Calculated properties

| formula | space group | system | functional | remark | result |
|---|---|---|---|---|---|
| hydroxylated rutile SnO2 (110) surface with terminal and bridging OH densities of 4.7 and 4.7 nm⁻² respectively | - | reaction O-SnBr3* + H2O → O-SnBr2(OH)* + HBr (co-reactant's ligand exchange; following O-H* + SnBr4 → O-SnBr3* + HBr; the grafted Sn is bonded to one O and one OH of the surface), 1.29 nm² cell | r²SCAN+rVV10 | sensitive to the slab's thickness | interatomic distance of the newly created Sn-O bond in the reaction product 2.02 Å |
| Sn-substituted perovskite BaZrO3 (2 Sn on Zr sites per 8 formula units) | - | one quasi-random cell, stress-free, space group Cmcm | GGA-PBEsol | not checked against measurements; its symmetry isn't settled | frequency of the lowest optical mode at Γ in the 40-atom cell without LO-TO splitting 28 cm-1; maximum optical phonon frequency at Γ (40-atom cell, LO–TO splitting neglected) 790 cm-1 |
| second intermediate in the aqueous cleavage of the Si-O bond of Si(OH)3-OH by water | - | 6 further explicit waters, in pure water, associative path; at this point: adduct | ωB97M-V/SMD//B3LYP-D4 | - | WBI of the Si–O bond to the leaving group 0.32; q_IAO(central Si) 1.88 e; net atomic charge of the leaving O from IAO population analysis -0.72 e |
| gas-phase chlorination of tungstenocene dihydride by SiCl4 to Cp2W(H)Cl, with SiHCl3 as coproduct | - | - | PBE0-D3(BJ)//ωB97X-D3(BJ) | not checked against measurements | heat of reaction ΔH at 298 K 22.3 kJ/mol |
| Ga-Zn-O in the amorphous phase (Ga:Zn at. ratio 1:5) | - | O atom (bonded to 2 Ga and 1 Zn; 2.77 Å from the defect) (the lower in shift of 2 such) at an O vacancy holding two H (charge 0; as two H on metals; the missing O was bonded to 1 Ga and 3 Zn; nearest metals Zn at 1.6 Å, Ga at 2.0 Å, Zn at 2.2 Å, Zn at 2.3 Å and Ga at 3.3 Å) | r²SCAN | not checked against measurements; a learned potential made the glass; with the core hole its sign may differ | initial-state oxygen 1s core-electron binding energy minus its mean value in the film without defects -0.07 eV; initial-state O 1s core-level binding energy shift relative to the same atom in the defect-free structure -0.18 eV |
| the aqueous cleavage of the Si-O bond of SiH2(SiH3)-OH (a cluster model of silicon) by acid hydrolysis with H3O⁺ | - | 3 further explicit waters, etchant at 1 mol/L, associative path | DLPNO-CCSD(T)/CBS//B3LYP-D4 plus ωB97M-V/SMD solvation | this method missed its lab check; probably too high, as the hydronium must stay beside the bond | reactant-complex free energy at 25 °C, referenced to the free reactants 29.9 kJ/mol; Gibbs energy of the addition intermediate at 25 °C measured from the isolated reactants 52.6 kJ/mol; Gibbs free energy of the product complex relative to the separated reactants at 25 °C 32.8 kJ/mol |
| regular-density glassy SiO2 (structure created by bond switching) | - | one HCl molecule, at one cell's bottleneck, in a ring of 7 Si and 7 O atoms, centred 2.13 Å from the nearest atom of the undisturbed glass, closest contact H to O 1.65 Å, at the transition state | r²SCAN+rVV10 | the glass is a bond-switching model | highest harmonic frequency from the guest-only partial Hessian 2550 cm-1; 2nd highest harmonic normal-mode frequency of the gas species with the glass network fixed 710 cm-1; harmonic wavenumber ν̃ of the 3rd highest guest mode in a rigid glass matrix 460 cm-1; harmonic wavenumber ν̃ of the 4th highest guest mode in a rigid glass matrix 290 cm-1; harmonic wavenumber ν̃ of the 5th highest guest mode in a rigid glass matrix 220 cm-1 |
| monoclinic ZrO2 | P21/c | S-for-O substitution (S_{O}), charge +3, spin 1/2, on the O site with 3 Zr at a mean 2.09 Å, about C1 symmetry, nucleus: O with 3 Zr at 2.06 to 2.17 Å, 2.54 Å from the atom with the most spin | r²SCAN on HSE06 geometries | this charge is never the stable one | nuclear quadrupole coupling constant of ¹⁷O -1.16 MHz; Voronoi spin population of the atom 0.093 electrons |
| the reaction SiBrI2* → SiI2* + Br* on Si-terminated ZrSi2(021) (axes c < a < b) | - | - | rev-vdW-DF2 | not checked against measurements | reaction energy E_rxn, non-interacting separate adsorbates -0.85 eV |
| Al(MeCp)I2 adsorbed on Al-terminated D023-ZrAl3(110) | - | - | detailed balance with unit sticking on r²SCAN+rVV10//rev-vdW-DF2 | the same calculation in rev-vdW-DF2 missed its lab check on binding energies; some starts fell apart, so it may be short-lived | log10 of the desorption rate constant in s⁻¹ at 200 °C -7.4; log10 of the desorption rate constant in s⁻¹ at 300 °C -3.0; log10 of the desorption rate constant in s⁻¹ at 400 °C 0.0 |
| rutile TiO2 | - | Cr-for-Ti substitution (Cr_{Ti}), charge 0, spin 1, about C2 symmetry | HSE06 | - | total chromium spin population 2.03 electrons; total oxygen spin population -0.10 electrons; total titanium spin population 0.07 electrons |
| bare (110)-oriented InAs substrate | - | etch step Cl2(g) → Cl (on 1 As) + Cl (on 1 In) (Cl2 breaking its Cl-Cl bond), 1.57 nm² cell | r²SCAN+rVV10 | its k-points omit Γ, so the gap may be too wide | highest occupied level of the slab relative to the vacuum level before reaction -5.40 eV; pre-reaction lowest unoccupied energy level of the slab with respect to vacuum -3.72 eV |
| initially bare tetragonal SrTiO3(001), SrO-ended, after replacing 7.4 O per nm² by S | - | 1.21 nm² cell | RPBE//r²SCAN+rVV10 | a rebuilt layer, which a real surface needn't reach | vacuum-level shift ΔE_vac from the unmodified surface, with the slab-interior potential as reference 2.81 eV |
| amorphous Ga2O3 | - | O atom (bonded to 3 Ga; 2.94 Å from the defect) at an O vacancy (charge 0; the missing O was bonded to 3 Ga; nearest metals Ga at 1.6 Å, Ga at 1.7 Å, Ga at 1.8 Å, Ga at 3.2 Å and Ga at 3.4 Å) | r²SCAN | such values missed their lab check; a learned potential made the glass | ¹⁷O quadrupole coupling constant (C_Q) 5.11 MHz; EFG asymmetry parameter η 0.33 |
| bixbyite In2O3 | Ia-3 | Zn on In's site next to Zr on In's site, charge +1, spin 1/2, on the In site with 6 O at a mean 2.19 Å and the In site with 6 O at a mean 2.19 Å, about C1 symmetry, nucleus: O with 3 In at 2.17 to 2.27 Å, with the most spin | DD-PBE0 on HSE06 geometries | - | ¹⁷O A_iso -45.7 MHz; ¹⁷O dipolar hyperfine coupling T (A∥ = a_iso + 2T) -122 MHz; nuclear quadrupole coupling constant of ¹⁷O -13.1 MHz; Voronoi spin population of the atom 0.823 electrons |
| amorphous-phase TiSi2O6 | - | reaction Ti-O + NH3 → Ti-NH2 + H-O of one molecule with one Ti-O bond, at one 1.79 Å bond picked as typical, with the attacked Ti bonded to 5 O, and the leaving O to 2 Ti at an angle of 120° to the bond, at the transition state | r²SCAN+rVV10 | a learned potential made the glass; the attacked bond doesn't fully break; a higher saddle may lie on the way | imaginary wavenumber ν̃‡ with the spectator glass atoms fixed 331 cm-1; internuclear distance r between the attacked titanium and the leaving oxygen 2.08 Å; Ti(attacked)–N(molecule) distance 2.00 Å; distance between the attacking molecule's nitrogen and the transferring hydrogen 1.67 Å; distance d(O–H) between the leaving and transferred atoms 1.02 Å |